DFT results

Formula, Space group, System, Theory, Remark, Result
V5Fe, P4/mmm, -, PBEsol, -, "near-Fermi-level density of states (DOS, window half-width ≈ 0.2 eV) 0.947 states/eV per atom; arithmetic mean of the Voigt and Reuss shear moduli 65.85 GPa; Young's modulus E in the Hill approximation 179.5 GPa; c11 332.0 GPa; c12 175.5 GPa; c13 152.3 GPa"
Ca1 Ga2 Ni1 Ru1, "I-4m2, no. 119", -, AM05, -, "near-Fermi-level density of states (DOS, window half-width ≈ 0.2 eV) 0.346 states/eV per atom"
Al1 V7, "Cmmm, no. 65", -, HSE06, -, "near-Fermi-level density of states (DOS, window half-width ≈ 0.2 eV) 0.664 states/eV per atom"
Hf2VMo2, R-3m, +3.6% uniaxial strain along [11-20], r2SCAN+rVV10, -, "near-Fermi-level density of states (DOS, window half-width ≈ 0.2 eV) 1.016 states/eV per atom"
ordered Zr0.5Ti0.5Te2, "P2/m, no. 10", sheared by +1.8% between the [010] and [100] axes, LDA, doubtful, "near-Fermi-level density of states (DOS, window half-width ≈ 0.2 eV) 0.347 states/eV per atom"
Al1 Mg6 Zn1, "Amm2, no. 38", -, OFR2, -, "near-Fermi-level density of states (DOS, window half-width ≈ 0.2 eV) 0.363 states/eV per atom"
B2 Hf1 Ir2, "I4/mmm, no. 139", with the lattice vectors of HfCo2B2, HSE06, -, "near-Fermi-level density of states (DOS, window half-width ≈ 0.2 eV) 0.244 states/eV per atom"
Cu2 P1 S4, "I-42m, no. 121", +2.4% (001) biaxial strain, r2SCAN, -, "near-Fermi-level density of states (DOS, window half-width ≈ 0.2 eV) 0.820 states/eV per atom; strain energy per atom 0.524 meV atom⁻¹; average in-plane stress (tensile positive) 0.423 GPa"
SrNiCuGa, R3m, -, r2SCAN-L, -, "near-Fermi-level density of states (DOS, window half-width ≈ 0.2 eV) 0.538 states/eV per atom; mean magnitude of the group velocity on the Fermi surface 5.550 10⁵ m/s"
SnWSe2Te2, P3m1, -, LDA, -, "near-Fermi-level density of states (DOS, window half-width ≈ 0.2 eV) 0.288 states/eV per atom"
Pt2 Sc3, "P-3m1, no. 164", -, r2SCAN, -, "near-Fermi-level density of states (DOS, window half-width ≈ 0.2 eV) 0.491 states/eV per atom"
Al1 Ca1 Ga2 Zn1, "I-4m2, no. 119", -, HSE06, -, "near-Fermi-level density of states (DOS, window half-width ≈ 0.2 eV) 0.174 states/eV per atom; arithmetic mean of the Voigt and Reuss shear moduli 52.38 GPa; Young's modulus E in the Hill approximation 123.2 GPa; c11 127.7 GPa; c12 25.89 GPa; c13 26.75 GPa"
Mo1 V1 Zr1, "P3m1, no. 156", -, optPBE-vdW, -, "near-Fermi-level density of states (DOS, window half-width ≈ 0.2 eV) 1.165 states/eV per atom; mean magnitude of the group velocity on the Fermi surface 3.203 10⁵ m/s; isotropically averaged Drude plasma energy 5.058 eV; ab-plane unscreened plasma frequency 4.579 eV; c-axis Drude plasma frequency 5.902 eV; direction-averaged resistivity scaling figure of merit (ρ_0λ) 7.951 10⁻¹⁶ Ω m²"
Mo1 V1, "Imma, no. 74", -, LDA, -, "near-Fermi-level density of states (DOS, window half-width ≈ 0.2 eV) 0.727 states/eV per atom; mean magnitude of the group velocity on the Fermi surface 5.053 10⁵ m/s"
ditantalum silicide, "P-3m1, no. 164", -, r2SCAN, -, "near-Fermi-level density of states (DOS, window half-width ≈ 0.2 eV) 0.361 states/eV per atom; mean magnitude of the group velocity on the Fermi surface 5.109 10⁵ m/s"
Au6 Mg1 Pd1, "I4/mmm, no. 139", -, LDA, -, "near-Fermi-level density of states (DOS, window half-width ≈ 0.2 eV) 0.310 states/eV per atom"
Ni4Ag, R-3m, -, PBEsol+SOC, -, "near-Fermi-level density of states (DOS, window half-width ≈ 0.2 eV) 1.498 states/eV per atom; largest single-site spin moment (m_max) 0.653 μ_B; maximum absolute local orbital moment 0.054 μ_B"
Cu1 Pd2 Sn1, "Fm-3m, no. 225", with the lattice vectors of HfPd2Sn, r2SCAN, -, "near-Fermi-level density of states (DOS, window half-width ≈ 0.2 eV) 0.420 states/eV per atom; mean magnitude of the group velocity on the Fermi surface 8.665 10⁵ m/s"
Ag1 Ga1 Hf2, "Fm-3m, no. 225", -, r2SCAN, -, "near-Fermi-level density of states (DOS, window half-width ≈ 0.2 eV) 0.388 states/eV per atom; mean magnitude of the group velocity on the Fermi surface 2.620 10⁵ m/s"
Cr1 Ge1 N2, "P63/mmc, no. 194", -, r2SCAN, -, "near-Fermi-level density of states (DOS, window half-width ≈ 0.2 eV) 0.345 states/eV per atom"
Al1 Nb1 Pd1, "P63/mmc, no. 194", with the lattice vectors of NbPdGa, LDA+SOC, -, "near-Fermi-level density of states (DOS, window half-width ≈ 0.2 eV) 0.692 states/eV per atom"
C1 N1 Nb1 Ta1, "P-3m1, no. 164", -, rSCAN, -, "near-Fermi-level density of states (DOS, window half-width ≈ 0.2 eV) 0.489 states/eV per atom"
LaYGa2, Amm2, -, LAK, -, "near-Fermi-level density of states (DOS, window half-width ≈ 0.2 eV) 0.620 states/eV per atom; mean magnitude of the group velocity on the Fermi surface 2.713 10⁵ m/s"
Ag1 Ir1 Sc2, "Fm-3m, no. 225", -, PBEsol, -, "near-Fermi-level density of states (DOS, window half-width ≈ 0.2 eV) 0.604 states/eV per atom; mean magnitude of the group velocity on the Fermi surface 4.722 10⁵ m/s; arithmetic mean of the Voigt and Reuss shear moduli 41.25 GPa; Young's modulus E in the Hill approximation 112.3 GPa; c11 170.6 GPa; c12 116.5 GPa"